Computed values

With transition-state theory on HSE06-D3(BJ)//r²SCAN+rVV10, we obtain for the reaction O-H* + ZnEt2 → O-ZnEt* + C2H6 (ZnEt2 = diethylzinc) at a full inhibitor layer of butanethiol (bound by BuSH + OH* → C4H9S* + H2O; 3.3 per nm²), less one molecule per cell, on a-HfO2 slab with 6.7 surface OH per nm² (in-plane cell area 1.19 nm², pressure of the gas 10 Pa) (remark: not checked against measurements; one patch of a glass that a learned potential made; with estimated vibrations) a log10 of the net rate per site in s⁻¹ at 150 °C, ignoring competing reactions of 1.6, a log10 of the net rate per site in s⁻¹ at 250 °C, ignoring competing reactions of 1.2 and a log10 of the net rate per site in s⁻¹ at 350 °C, ignoring competing reactions of 0.9.
Calculations on the reaction Ru(EtCp)2 → C14H17Ru* + H* (by C-H scission, on the surface's metal atoms; Ru(EtCp)2 = bis(ethylcyclopentadienyl)ruthenium) at a full inhibitor layer of phenylphosphonic acid (bound by PhPO3H2 → PC6H6O3* + ½ H2; 4.5 per nm²) on bare TiN(100) (1.78 nm² cell) with optB88-vdW//r²SCAN+rVV10 (remark: not checked against measurements; from a constrained structure, not a true saddle; its electronic state is in doubt) yield an activation energy from the adsorbed state of 3.79 eV.